Simulation summary

Compound	Symmetry	Case	Method	Work function φ [eV]
Hf₂WGa₂(100)	P4/mbm	thickness t = 13.8 Å	v2-sregTM	4.2